Compound  Space group  System  lab value  Method  Remark  Result
TiPb3O5  P2_1  -  -  r²SCAN  -  bulk modulus 25 GPa
ytterbium(II) bromide  Fm-3m  -  -  r²SCAN  -  net magnetic moment 0.0 μB/atom
ZnPt3La4  Pmm2  -  -  Eliashberg theory (on r²SCAN's linear response, with PBEsol's spin-orbit correction)  -  product of λ and the phonons' mean square energy 52.1 meV²; logarithmic mean energy of the phonons that couple in r2SCAN, with any correction for spin-orbit coupling 8.2 meV
chalcopyrite SnMgAs2  -  -  -  r²SCAN+rVV10 with independent particles and HSE06's gap  -  spread of the onset of absorption between polarisations 0.09 eV; electronic permittivity by independent particles 9.56; limiting solar efficiency of a film 500 nm thick 29.8 %; absorption coefficient at 589 nm 6.55 per μm
TaTi4C4  I4/m  -  -  r²SCAN, with independent particles  -  film's extinction coefficient k at 365 nm 2.20; film's refractive index n at 365 nm 2.88
Ag3ZnIn  P-1  (201) surface  -  r²SCAN  -  work function 4.5 eV
HfAu  Pm-3m  -  -  GGA-PBEsol  -  net magnetic moment 0.0 μB/atom
GdIr  Cmcm  (010) surface  -  r²SCAN  -  surface energy 1.1 J/m2
B1 potassium chloride  -  -  bulk modulus = 17.5 GPa (rocksalt, 298 K, isothermal, from compiled compressibilities)  r²SCAN+rVV10  -  bulk modulus 21 GPa
AuAlS2  R-3m  -  -  HSE  -  calculated band gap 2.5 eV
ZnHgMg2Se4  I-42m  -  -  DD-r²SCANH with spin-orbit coupling  -  calculated band gap 2.5 eV
Zn3PdSc4  Im-3m  -  -  r²SCAN  -  formation energy -0.5 eV/atom
Fe3GaAl  R-3m  (01-12) surface  -  r²SCAN  perhaps lowered by a distortion  surface energy 1.7 J/m2
Ni2CaSi  P6_3/mmc  -  -  r²SCAN, from the Fermi surface  -  mean plasma frequency 5.36 eV
Cu2Zr3O  P4_132  -  -  r²SCAN+rVV10  -  formation energy -1.0 eV/atom
TiGeO4  I4_1md  -  -  r²SCAN with independent particles and HSE06's gap, at 589 nm  -  birefringence at 589 nm, if that lies below the direct gap 0.141; refractive index at 589 nm, if that lies below the direct gap 2.28
Zn2MgTe3  Cc  temperature: 300, mass of: Zn, mass: 200.6  -  Boltzmann equation in r²SCAN, with Zn's mass set to 200.6  -  share of the heat-carrying phonons' scattering that is by four-phonon collisions at 300 K by the Boltzmann equation in r2SCAN, with one element's mass changed 11.0 %; free path beyond which half of the heat is carried at 300 K by the Boltzmann equation in r2SCAN, with one element's mass changed 251.1 nm; lattice thermal conductivity along a at 300 K by the Boltzmann equation in r2SCAN, with one element's mass changed 4.33 W/(m K); lattice thermal conductivity along b at 300 K by the Boltzmann equation in r2SCAN, with one element's mass changed 3.79 W/(m K); lattice thermal conductivity along c at 300 K by the Boltzmann equation in r2SCAN, with one element's mass changed 4.31 W/(m K)
lithium zinc phosphate(011)  Pna2_1  -  -  r²SCAN  may be polar  surface energy 0.8 J/m2
cubic spinel zinc indate  -  -  -  r²SCANh  -  volume 13 Å³/atom
Bi2Ge2S5(100)  Pnma  -  -  r²SCAN+rVV10  -  ionization energy 5.3 eV
La2BaO2  I4/mmm  -  -  GGA-PBEsol  the magnetic order is undecided  largest atomic moment 0.24 μB; magnetisation 0.09 T; size of the spin polarisation at Fermi level 2 %
Zn2CdMg2Te5  I-4m2  -  -  r²SCAN+rVV10  -  shear modulus 17 GPa; Young's modulus 44 GPa
Tb3Au3Ga8  Immm  -  -  r²SCAN  -  density 10.31 g/cm³; energy above competing phases 39 meV/atom; states at Fermi level 0.23 per eV per atom
VAl2O5  Cmcm  -  -  HSE  -  volume 10 Å³/atom